Simulation summary

crystal & space group & method & result \\
\hline
Fe$_{3}$Si$_{2}$ & R$\bar{3}$m & r2SCAN+DMFT at 600 K with a fixed double counting, paramagnetic & paramagnet's gap by DMFT 0.0 eV; largest instantaneous local moment along one axis by DMFT 1.91 μB; paramagnet's largest lasting local moment along one axis by DMFT 0.90 μB \\
Ti$_{4}$MoN$_{4}$ & I4/m & r²SCAN & formation energy -1.63 eV/atom \\